Computed values

Compound & Space group & Case & Method & Remark & Result \\
\hline
freestanding HfO$_2$ membrane with (101) faces and 6 cation layers, derived from the tetragonal P42/nmc polymorph & - & Miller indices referred to a 3.6 × 3.6 × 5.2 Å cell, 2 H$_2$O adsorbed per 45 Å² surface cell on each side & one-shot HSE06 on r2SCAN+rVV10 orbitals and geometries & the same calculation in r2SCAN+rVV10 missed its lab check & E$_{surf}$ (mean of both faces, relative to the crystal and free H2O at 0 K) 0.22 J/m^2; total-energy change on adsorption per H$_2$O added to the pristine slab (negative if stabilizing) -1.369 eV \\
BCl3 adsorbed on amorphous SiO2 with 4.1 F per nm² & - & coverage 0.69 per nm², reacted: split into BCl2 (on O) and Cl (on Si), 1 B-Cl bond opened & HSE06-D3//r2SCAN+rVV10 & not checked against measurements; one small patch, and a learned potential made the glass; the surface is metastable, as it has a lower form; other products may be lower & reactive adsorption energy from the gas (negative if exothermic) -1.39 eV \\
InGaZnO$_4$ & P2/m & complex of a N substitutional on O and an Al substitutional on Ga, Ga and Zn ordered in rows, charge +2, spin 1/2, on the O site with 2 Ga and 2 Zn at a mean 1.99 Å, about Cs symmetry, nucleus: O with 2 Ga at 1.87 to 2.17 Å and 2 Zn at 1.97 to 2.00 Å, 3.29 Å from the atom with the most spin, mean of 2 alike & r2SCAN on HSE06 geometries & in a test radical the isotropic part was over 25% off the all-electron value & ¹⁷O A$_{iso}$ -3.65 MHz; A$_{dip}$(¹⁷O) (A∥ = A$_{iso}$ + 2A_dip) -2.81 MHz \\
H-transfer step from adsorbed NH$_2$NH to the Mo(110) surface, NH$_2$NH* → NHNH* + H* & - & - & harmonic transition-state theory on RPBE//rev-vdW-DF2 & - & log₁₀ of the forward rate constant k$_f$ (s⁻¹) at 200 °C 3.8; log₁₀ of the forward rate constant k$_f$ (s⁻¹) at 300 °C 5.5; log₁₀ of the forward rate constant k$_f$ (s⁻¹) at 400 °C 6.7; log10 of the reverse reaction rate per site in s⁻¹ at unit coverages and 300 °C -1.9 \\